- out-diffusion of nitrogen at the (111) face of molybdenum, N_sub → N_ads between lowest-energy sites, starting depth ≤ 2.15 Å, weakest-bound of 3 adatoms per cell (5.8 nm⁻²), the rest coadsorbed: RPBE on rescaled rev-vdW-DF2 geometries (remark: not checked against measurements) overall energy barrier without zero-point correction 1.35 eV
- fluorinated w-ZnO(0001) bearing 5.6 bridging F per nm², etch step *ZnF2 + *O + HF(g) + HF(g) → *ZnF2-F + *O-H + HF(g), where F is shared with Zn and Zn (HF splitting its H-F bond over ZnF2 and O, with a second HF as the proton's relay), simulation cell of 1.08 nm²: rev-vdW-DF2//r2SCAN+rVV10 (remark: not checked against measurements; a barrierless path may exist; a higher saddle may lie on the way; other bonds change too; the polar slab has an unscreened field; the saddle covers only a later part of the step) max(E_later − E_earlier) over all pairs of states on the reaction pathway, desorption included 1.11 eV
- outward diffusion of N at the Si-terminated TaSi2(10-12) surface, the most weakly bound atom of an adsorbed layer of 4.9 N atoms/nm² (5 per cell), with the others left on the surface, from its most stable site up to 2.15 Å deep to that on the surface: BEEF-vdW on rescaled rev-vdW-DF2 geometries (remark: not checked against measurements) overall energy barrier without zero-point correction 0.41 eV
- InN(000-1) with H background coverage around the reaction site, reaction C2H5* + H* → C2H6(g) (recombinative desorption) at two neighbouring top atoms (N-C2H5 and N-H), three out of four top-layer atoms carry H, 1.30 nm² simulation cell: r2SCAN+rVV10 (remark: this method missed its lab check on barriers; a spin crossing wasn't calculated) max(Ej − Ei) over all states i and later states j of the reaction path, including the desorbed state 3.78 eV
- monoclinic ZrO2(001) ALD starting surface with 7.5 bridging hydroxyls (OH) per nm², reaction O-H* + AlEt3 → O-AlEt2* + C2H6 (first ligand exchange), A = 1.07 nm² per surface cell: r2SCAN+rVV10 (remark: this method missed its lab check on barriers; the path ends above the lowest product, and the step's own rise may be far lower) max(Ej − Ei) over all states i and later states j of the reaction path, including the desorbed state 0.34 eV
- HfF4 (100), ligand transfer F* + In(CH3)3 → CH3* + InF(CH3)2, which hands CH3 to a top Hf atom (originally bonded to 6 F), surface area of 1.52 nm² per cell: HSE06-D3(BJ)//r2SCAN+rVV10 (remark: r2SCAN+rVV10 missed its lab check on barriers; a more strongly bound state lies off this path) largest cumulative energy rise from any state to a later one on the reaction and desorption pathway 1.91 eV
- migration of the H atom from a deeper site toward the Al-terminated (100) surface of NiAl, 1.5 H atoms/nm², from the lowest-energy site at a depth of 2.15–4.3 Å to the lowest-energy site within 2.15 Å below the surface: rev-vdW-DF2 (remark: not checked against measurements) overall energy barrier without zero-point correction 0.41 eV, zero-point energy correction to the barrier -0.02 eV, frequency prefactor evaluated at 300 °C 9e+12 s⁻¹
- inward diffusive transport of oxygen at the stepped (211)-oriented Rh surface, initial state: most stable surface site, final state: most stable subsurface site down to 2.15 Å, moving atom: the most weakly adsorbed of 7 O per cell (9.9 nm⁻²), others remain adsorbed: BEEF-vdW on rescaled rev-vdW-DF2 geometries (remark: not checked against measurements; the saddle leads to a state with another adatom moved) overall energy barrier without zero-point correction 1.18 eV
- amorphous AlF3, ligand transfer F* + Hacac → acac* + HF, which hands acac to a top Al atom (originally bonded to 5 F), 1.39 nm² cell: ωB97M-V//r2SCAN+rVV10 (remark: r2SCAN+rVV10 missed its lab check on barriers; a higher saddle may lie on the way; a lower path may exist; one site of one small amorphous model; the barrier may be largely the molecule's release from another site; the product has a lower form) largest cumulative energy rise from any state to a later one on the reaction and desorption pathway 2.82 eV
- inward F diffusion at Ru(0001), the most weakly bound atom of an adsorbed layer of 5.2 F atoms/nm² (3 per cell), with the others left on the surface, from its most stable site on the surface to that 2.15 to 4.3 Å deep: BEEF-vdW on rescaled rev-vdW-DF2 geometries (remark: not checked against measurements; the saddle leads to a state with a displaced host atom; the saddle leads to a state with another adatom moved) overall energy barrier without zero-point correction 7.52 eV
- a-SiO2, surface OH number density = 4.1 per nm², etch step (*O)2Si(OH)2 + HF(g) + NH3(g) → (*O)SiF(OH)2 + *OH + NH3(g) (HF breaking the Si-O back bond, with NH3 as the proton's relay), four-coordinate silicon site, initial bond distances to oxygen 1.60, 1.63, 1.64 and 1.64 Å, 1.45 nm² cell: HSE06-D3(BJ)//r2SCAN+rVV10 (remark: r2SCAN+rVV10 missed its lab check on barriers; a better way to the gas may need less; a higher saddle may lie on the way; one patch of a glass that a learned potential made; one site of one small amorphous model; the saddle covers only a later part of the step; the surface is metastable, as it has a lower form) largest cumulative energy rise from any state to a later one on the reaction and desorption pathway 1.30 eV
- β-Si3N4(0001) with 6.0 NH2 and 6.0 NH per nm², etch step (*N)2(*NH)SiF + HF(g) + H2O(g) → (*N)(*NH)SiF2 + *NH + H2O(g) (HF breaking the Si-N back bond (to *N), with H2O as the proton's relay), 1.50 nm² cell: RPBE//r2SCAN+rVV10 (remark: r2SCAN+rVV10 missed its lab check on barriers; a barrierless path may exist; a better way to the gas may need less; a higher saddle may lie on the way; the saddle covers only a later part of the step) largest cumulative energy rise from any state to a later one on the reaction and desorption pathway 1.47 eV